DFT-PBE predicts that TaMo [Cmmm, #65] has a ΔE<sub>f</sub> of -0.10 eV atom⁻¹. DFT (LDA) predicts that InGa3Se3S [P3m1] (remark: doubtful: it includes the strain energy of another functional's geometry) has a ΔE<sub>f</sub> of -0.53 eV atom⁻¹. r2SCAN+rVV10 gives Ge<sub>6</sub>Si [C2/m, #12] (remark: doubtful: it includes the strain energy of another functional's geometry) a ΔE<sub>f</sub> of 0.02 eV atom⁻¹. r2SCAN+D3(BJ) gives Ga<sub>2</sub>AlP<sub>2</sub>Sb [I-4m2, #119] (remark: doubtful: it includes the strain energy of another functional's geometry) a ΔE<sub>f</sub> of -0.42 eV atom⁻¹. PET-OMat-S (machine-learned potential) gives AgInS2 [P3m1] a ΔE<sub>f</sub> of -0.36 eV atom⁻¹. DFT-PBE gives HfIrSi<sub>2</sub> [Pmn2<sub>1</sub>, #31] a ΔE<sub>f</sub> of -0.65 eV atom⁻¹. PBE+D3(BJ) predicts that Mg<sub>4</sub>H<sub>2</sub>O<sub>5</sub> [P-3m1, #164] has a ΔE<sub>f</sub> of -2.37 eV atom⁻¹. DFT-PBE predicts that Ti2TaNi2PdGe3 [Amm2] has a ΔE<sub>f</sub> of -0.53 eV atom⁻¹. PET-OMat-S (machine-learned potential) gives orthorhombic ZnSb [Pbca] a ΔE<sub>f</sub> of -0.02 eV atom⁻¹. In experiments on it, the formation enthalpy is -3.5 kcal/mol (298 K). DFT-PBEsol predicts that a two-dimensional crystal of Bi<sub>2</sub>Sb<sub>4</sub>Se<sub>9</sub> has a ΔE<sub>f</sub> of -0.28 eV atom⁻¹. DFT (LDA) gives ZrSnS4 [P2/m] (remark: doubtful: it includes the strain energy of another functional's geometry) a ΔE<sub>f</sub> of -1.03 eV atom⁻¹. DFT (r2SCAN) predicts that a two-dimensional crystal of TaNbW<sub>2</sub>S<sub>8</sub> (remark: doubtful: it includes the strain energy of another functional's geometry) has a ΔE<sub>f</sub> of -1.06 eV atom⁻¹. DFT-PBEsol predicts that CrFeRh<sub>2</sub> [Pmmm, #47] (remark: doubtful) has a ΔE<sub>f</sub> of -0.06 eV atom⁻¹. PET-OMat-S (machine-learned potential) gives Sn<sub>2</sub>Ge<sub>2</sub>Te<sub>3</sub>Se [Cm, #8] a ΔE<sub>f</sub> of -0.22 eV atom⁻¹. DFT-PBEsol gives Hf<sub>3</sub>C<sub>2</sub>N [Immm, #71] a ΔE<sub>f</sub> of -1.41 eV atom⁻¹. PW91 predicts that PtPdGeSi [Pmc2<sub>1</sub>, #26] (remark: doubtful: it includes the strain energy of another functional's geometry) has a ΔE<sub>f</sub> of -0.46 eV atom⁻¹. r2SCAN+SOC predicts that Ag<sub>5</sub>HgSn<sub>2</sub> [Pm, #6] (remark: doubtful: it includes the strain energy of another functional's geometry) has a ΔE<sub>f</sub> of 0.05 eV atom⁻¹. PET-OMat-S (machine-learned potential) predicts that PtRu<sub>2</sub>GaAl<sub>2</sub> [Cmmm, #65] has a ΔE<sub>f</sub> of -0.71 eV atom⁻¹. PET-OMAD-S (machine-learned potential) predicts that Sn2S3Te [Imm2] has a ΔE<sub>f</sub> of -0.33 eV atom⁻¹. PBE+D3 predicts that clinopyroxene magnesium metagermanate [C2/c, #15] (remark: doubtful: it includes the strain energy of another functional's geometry) has a ΔE<sub>f</sub> of -2.22 eV atom⁻¹. Measurements on MgGeO3 (phase not stated) find a formation enthalpy of -1208.3 kJ/mol (298 K). DFT-PBE gives CuS2 [Pnnm] a ΔE<sub>f</sub> of -0.10 eV atom⁻¹. PET-MAD-S 1.6 (machine-learned potential) gives Li<sub>2</sub>MgSnGe<sub>2</sub> [R3m, #160] a ΔE<sub>f</sub> of -0.27 eV atom⁻¹. DFT-PBE predicts that HfMo<sub>2</sub>Nb<sub>2</sub>C<sub>5</sub> [Imm2, #44] has a ΔE<sub>f</sub> of -0.41 eV atom⁻¹. PBE+D3 predicts that In2SeS [R3m] (remark: doubtful: it includes the strain energy of another functional's geometry) has a ΔE<sub>f</sub> of -0.57 eV atom⁻¹.